## NiAl3 (nickel trialuminide) (Pnma), cementite structure, c < a < b
r²SCAN results
lattice constant a: 6.576 Å
lattice constant b: 7.302 Å
lattice constant c: 4.758 Å
expt.: a = 6.61 Å (ε, oP16, on the paper's own axes)

## layered hexagonal AlN co-doped with 8.33 cat% Be and 8.33 cat% Zr, held flat, zero external stress, random alloy modelled by one Al40Be4Zr4N48 SQS
r²SCAN+rVV10 results
remark: not checked against measurements
lattice constant a: 3.301 Å
lattice constant c: 4.244 Å

## layered hexagonal (held flat) AlN with Mg on 16.7% of the cation sites and Hf on 16.7% of the cation sites, clamped to the wurtzite phase's (0001) plane at +3% biaxial strain, one quasi-random Al32Mg8Hf8N48 cell
DFT-LDA results
remark: not checked against measurements
lattice constant a: 3.315 Å
lattice constant c: 4.324 Å

## NaCl-type Zn0.67Mg0.33O with In on 8.33% of cation sites, compensated by 4.17% cation-site vacancies, zero external stress, random alloy modelled by one Zn26Mg16In4O48 SQS
r²SCAN+rVV10 results
remark: not checked against measurements
lattice constant a: 4.268 Å

## a (001) superlattice of perovskite BaTiO3 and BaSnO3, 3 and 1 cation planes in turn, stress-free, space group Amm2, pseudocubic axes a ≤ b
DFT-LDA results
remark: not checked against measurements; its symmetry isn't settled
lattice constant a: 4.006 Å
lattice constant b: 4.006 Å
lattice constant c: 3.954 Å
volume per formula unit: 63.47 Å³
mean bond angle at the anions that join octahedra: 174.5 degrees
largest deviation of a cell angle from 90°: 0.2 degrees

## layered hexagonal (held flat) Zn0.67Mg0.33O with Al on 12.5% of the cation sites and compensating vacancies on 6.25% of the cation sites, stress-free, one quasi-random Zn23Mg16Al6O48 cell
r²SCAN results
remark: not checked against measurements
lattice constant a: 3.421 Å
lattice constant c: 4.267 Å

## anatase-phase TiO2 in which 3 V and 1 Li replace Ti atoms in a cell of 16 formula units, lowest-energy configuration found, zero stress, space group P1, axes of the ideal anatase cell with a ≤ b
DFT-LDA results
remark: not checked against measurements
lattice constant a: 3.729 Å
lattice constant b: 3.750 Å
lattice constant c: 9.344 Å
volume per formula unit: 32.67 Å³
largest deviation of a cell angle from 90°: 0.5 degrees

## rock salt AlN with Be on 4.17% of the cation sites and Ti on 4.17% of the cation sites, stress-free, one quasi-random Al44Be2Ti2N48 cell
r²SCAN+rVV10 results
remark: not checked against measurements
lattice constant a: 4.042 Å